Crystal & Space group & Functional & Result \\
\hline
InAlAs2 & R3m & HSE06 with spin-orbit coupling & spin splitting at the conduction edge in HSE06 0.000 meV; band gap with spin-orbit coupling in HSE06 1.14 eV; spin splitting at the valence edge in HSE06 0.000 meV; split-off energy of the valence edge in HSE06 0.363 eV; Rashba coefficient of the conduction edge in HSE06 0.02 eV Å; Rashba coefficient of the valence edge in HSE06 0.01 eV Å \\
Hg3W7As2S12 & P-6 & HSE06 with spin-orbit coupling & spin splitting at the conduction edge in HSE06 22 meV; band gap with spin-orbit coupling in HSE06 1.38 eV; spin splitting at the valence edge in HSE06 504 meV; excess of the least direct gap over the band gap with spin-orbit coupling in HSE06 0.00 eV; valley splitting of the valence edge in HSE06 504 meV \\
Tl$_{4}$SnS$_{3}$ & I4cm, No. 108 & HSE06 with spin-orbit coupling & spin splitting at the conduction edge in HSE06 4 meV; band gap with spin-orbit coupling in HSE06 0.88 eV; spin splitting at the valence edge in HSE06 0.000 meV; Rashba coefficient of the valence edge in HSE06 0.03 eV Å; excess of the least direct gap over the band gap with spin-orbit coupling in HSE06 0.15 eV; valley splitting of the valence edge in HSE06 0.000 meV \\
ZrICl3 & Pc & HSE06 with spin-orbit coupling & spin splitting at the conduction edge in HSE06 1 meV; band gap with spin-orbit coupling in HSE06 3.04 eV; spin splitting at the valence edge in HSE06 222 meV; linear coefficient of the conduction edge's spin splitting in HSE06 0.04 eV Å; excess of the least direct gap over the band gap with spin-orbit coupling in HSE06 0.06 eV; valley splitting of the valence edge in HSE06 222 meV \\
Ba2IrH5 & Pmn21 & HSE06 with spin-orbit coupling & spin splitting at the conduction edge in HSE06 46 meV; band gap with spin-orbit coupling in HSE06 1.25 eV; share of the valence edge's spins on one axis in HSE06 100 %; spin splitting at the valence edge in HSE06 26 meV; Rashba coefficient of the valence edge in HSE06 0.25 eV Å; excess of the least direct gap over the band gap with spin-orbit coupling in HSE06 0.06 eV \\
Tl$_{2}$PbGeI$_{6}$ & R3, No. 146 & HSE06 with spin-orbit coupling & spin splitting at the conduction edge in HSE06 46 meV; Rashba coefficient of the conduction edge in HSE06 0.86 eV Å; share of the conduction edge's spins on one axis in HSE06 50 %; overall share of the conduction edge's spins on one axis in HSE06 50 %; valley splitting of the valence edge in HSE06 0.000 meV; excess of the least direct gap over the band gap with spin-orbit coupling in HSE06 0.00 eV \\
Tl2HgSnTe4 & I-42m & HSE06 with spin-orbit coupling & spin splitting at the conduction edge in HSE06 3 meV; band gap with spin-orbit coupling in HSE06 0.40 eV; share of the valence edge's spins on one axis in HSE06 50 %; spin splitting at the valence edge in HSE06 0.000 meV; Rashba coefficient of the valence edge in HSE06 0.07 eV Å; excess of the least direct gap over the band gap with spin-orbit coupling in HSE06 0.39 eV \\
antifluorite Li2Te & Fm-3m & HSE06 with spin-orbit coupling & spin splitting at the conduction edge in HSE06 0.000 meV; band gap with spin-orbit coupling in HSE06 2.89 eV; spin splitting at the valence edge in HSE06 0.000 meV; split-off energy of the valence edge in HSE06 0.914 eV; Rashba coefficient of the conduction edge in HSE06 0.00 eV Å; Rashba coefficient of the valence edge in HSE06 0.00 eV Å \\